Calculated properties

Y<sub>2</sub>Co<sub>2</sub>O<sub>7</sub> (R-3) | r²SCAN+U | average Bader volume of Y: 11.6 Å³ | average Bader volume of Co: 7.0 Å³ | average Bader volume of O: 11.7 Å³
EuV<sub>2</sub>PoO<sub>8</sub> (I-4m2) | r²SCAN | average Bader volume of Eu: 15.4 Å³ | average Bader volume of V: 7.7 Å³ | average Bader volume of Po: 14.7 Å³ | average Bader volume of O: 15.2 Å³
Mn<sub>2</sub>Fe<sub>4</sub>Al<sub>2</sub>C (P4/mmm) | r²SCAN | average Bader volume of Mn: 12.1 Å³ | average Bader volume of Fe: 13.3 Å³ | average Bader volume of Al: 10.0 Å³ | average Bader volume of C: 9.7 Å³
Ba<sub>3</sub>CaLa<sub>2</sub>Te<sub>6</sub> (C2/m) | r²SCAN+rVV10 | average Bader volume of Ba: 29.3 Å³ | average Bader volume of Ca: 15.3 Å³ | average Bader volume of La: 25.0 Å³ | average Bader volume of Te: 49.4 Å³
Ca<sub>2</sub>CuAg (Amm2) | r²SCAN | average Bader volume of Ca: 16.3 Å³ | average Bader volume of Cu: 32.1 Å³ | average Bader volume of Ag: 36.4 Å³
Y<sub>6</sub>Ge<sub>3</sub>TeSe<sub>2</sub> (C2/m) | r²SCAN+rVV10 | average Bader volume of Y: 16.2 Å³ | average Bader volume of Ge: 34.7 Å³ | average Bader volume of Te: 39.0 Å³ | average Bader volume of Se: 33.9 Å³
Er2V2O7 (Fd-3m) | r²SCAN+U | average Bader volume of Er: 12.2 Å³ | average Bader volume of V: 6.9 Å³ | average Bader volume of O: 12.1 Å³
Rb<sub>2</sub>Sr<sub>2</sub>NpS<sub>6</sub> (C2/m) | r²SCAN+rVV10 | average Bader volume of Rb: 29.1 Å³ | average Bader volume of Sr: 19.1 Å³ | average Bader volume of Np: 17.3 Å³ | average Bader volume of S: 35.4 Å³